Calculated properties

Within DFT-r2SCAN, Os on Sn's site in rutile SnO2 [P42/mnm] (in its lowest form at each charge) (remark: the supercell may bias an open shell's anisotropy; not checked against measurements) is found to have a slope of the formation energy with tensile biaxial strain in the (001) plane (charge +1, Fermi level at the valence band top) of 73 meV/% and a slope of the formation energy with tensile strain under uniaxial stress along [100] (charge +1, Fermi level at the valence band top) of 15 meV/%.

In on Hf's site next to Nb on Hf's site in monoclinic HfO2 [P21/c] (in its lowest form at each charge) was studied in DFT-r2SCAN (remark: the supercell may bias an open shell's anisotropy; not checked against measurements), where its slope of the formation energy with tensile biaxial strain in the (001) plane (charge -1, Fermi level at the valence band top) equals -38 meV/% and its slope of the formation energy with tensile strain under uniaxial stress along [100] (charge -1, Fermi level at the valence band top) equals -49 meV/%.

A Zn_Al-Zn_Al pair in alpha-aluminum(III) oxide (lowest-energy structure taken separately for each charge) was studied in DFT-HSE06 (remark: the supercell may bias an open shell's anisotropy; not checked against measurements), where its slope of the formation energy with tensile biaxial strain in the (001) plane (charge 0) equals -256 meV/%, its slope of the formation energy with tensile strain under uniaxial stress along [100] (charge 0, minimum over orientations) equals -106 meV/% and its slope of the formation energy with tensile strain under uniaxial stress along [100] (charge 0, maximum over orientations) equals -73 meV/%.

Within DFT-r2SCAN, a Sc_Si center in disilicon dinitride oxide (Si2N2O) [#36] (lowest-energy structure taken separately for each charge) (remark: the supercell may bias an open shell's anisotropy; not checked against measurements) is found to have a slope of the formation energy with tensile biaxial strain in the (001) plane (charge +1, Fermi level at the valence band top) of -174 meV/% and a slope of the formation energy with tensile strain under uniaxial stress along [100] (charge +1, Fermi level at the valence band top) of -116 meV/%.

A Hf_Si-C_Si pair in α-quartz silicon(IV) oxide [#154] (lowest-energy structure taken separately for each charge) was studied in DFT-r2SCAN (remark: the supercell may bias an open shell's anisotropy; not checked against measurements), where its slope of the formation energy with tensile biaxial strain in the (001) plane (charge +1, Fermi level at the valence band top) equals -85 meV/%, its slope of the formation energy with tensile strain under uniaxial stress along [100] (charge +1, Fermi level at the valence band top, minimum over orientations) equals -44 meV/% and its slope of the formation energy with tensile strain under uniaxial stress along [100] (charge +1, Fermi level at the valence band top, maximum over orientations) equals -17 meV/%.

An Al_Y-Al_Y pair in cubic yttrium sesquioxide [#206] (lowest-energy structure taken separately for each charge) was studied in DFT-HSE06 (remark: the supercell may bias an open shell's anisotropy; unreliable, as a carrier is only weakly bound; not checked against measurements), where its slope of the formation energy with tensile biaxial strain in the (001) plane (charge -1, Fermi level at the valence band top, minimum over orientations) equals 154 meV/%, its slope of the formation energy with tensile biaxial strain in the (001) plane (charge -1, Fermi level at the valence band top, maximum over orientations) equals 242 meV/%, its slope of the formation energy with tensile strain under uniaxial stress along [110] (charge -1, Fermi level at the valence band top, minimum over orientations) equals 14 meV/% and its slope of the formation energy with tensile strain under uniaxial stress along [110] (charge -1, Fermi level at the valence band top, maximum over orientations) equals 147 meV/%.

Within DFT-HSE06, Ca on Ga's site next to Cl on O's site in β-Ga2O3 [C2/m] (in its lowest form at each charge) (remark: the supercell may bias an open shell's anisotropy; not checked against measurements) is found to have a slope of the formation energy with tensile biaxial strain in the (001) plane (charge +1, Fermi level at the valence band top) of -317 meV/% and a slope of the formation energy with tensile strain under uniaxial stress along [100] (charge +1, Fermi level at the valence band top) of -64 meV/%.

A Na_Mg-N_O pair in periclase (magnesium monoxide) (lowest-energy structure taken separately for each charge) was studied in DFT-r2SCAN (remark: the supercell may bias an open shell's anisotropy; not checked against measurements), where its slope of the formation energy with tensile biaxial strain in the (001) plane (charge 0, minimum over orientations) equals -121 meV/%, its slope of the formation energy with tensile biaxial strain in the (001) plane (charge 0, maximum over orientations) equals -109 meV/%, its slope of the formation energy with tensile strain under uniaxial stress along [110] (charge 0, minimum over orientations) equals -93 meV/% and its slope of the formation energy with tensile strain under uniaxial stress along [110] (charge 0, maximum over orientations) equals -22 meV/%.